- scheelite-type calcium molybdenum oxide (101) surface (space group No. 88), film 9.5 angstroms in thickness: HSE ionisation energy 7.24 eV
- η-Sn4Au (space group No. 68): SCAN calculated band gap E_g 0.00 eV
- Nb4Ta2CN5 (space group No. 187), neutral point defect Nb_Ta, 48-atom supercell, referenced to the pure elements: r²SCAN energy of formation 0.04 eV
- ordered Sr4As0.5P2.5 (space group No. 82), neutral point defect V_Sr (site 2 of 2), 28-atom supercell, referenced to the pure elements: r²SCAN energy of formation 4.29 eV
- Al5IrFe4 (110) surface (space group No. 123), film 4.1 angstroms in thickness: HISS (remark: doubtful: it includes the strain energy of another functional's geometry) specific surface energy 1.11 J/m2
- ordered Si0.5Ge0.5 (0001) surface (space group No. 187), hydrogen-terminated film, 12.9 Å thick: LDA ionisation energy 4.46 eV
- Eu2CoS2Te2O14 (space group P-1), Se substituting for O (site 7 of 7), 1 in 28: HSE ΔE_sub 4.02 eV
- Al2In2N3P (space group No. 35): HSE calculated band gap E_g 0.35 eV
- MoTa2O6 (space group No. 12): GGA-PBEsol calculated band gap E_g 0.00 eV
- NbV2S6 (space group Cm): rVV10 heat of formation -1.04 eV/atom
- HfMoSb (space group I4/mmm): optB88-vdW density of electronic states g(E) within roughly 0.4 eV on either side of the Fermi level 0.352 states/eV per atom
- RhCu (space group I41/amd), (100) surface, 11.1 Å film: GGA-PBEsol density of electronic states g(E) within roughly 0.2 eV on either side of the Fermi level 1.284 states/eV per atom
- Ga2Al4FeY2 (space group No. 139): r²SCAN calculated band gap E_g 0.00 eV
- Au3Mg4As (space group No. 166): r2SCAN-L density of electronic states g(E) within roughly 0.2 eV on either side of the Fermi level 0.298 states/eV per atom
- Ga3Al4P7 (space group R3), neutral Ga vacancy, 28-atom cell, from the pure elements: LDA (remark: doubtful: it includes the strain energy of another functional's geometry) energy of formation 4.97 eV
- ordered Mg0.5Cd0.5Se0.75Te0.25 (space group No. 160), point defect Br_Te, 1 out of 4: r²SCAN cell parameter a 4.345 Å, c-axis lattice parameter 42.90 Å, avg. dopant–NN distance (4 neighbors) 2.849 Å, atomic volume change ΔΩ/Ω_0 0.292 %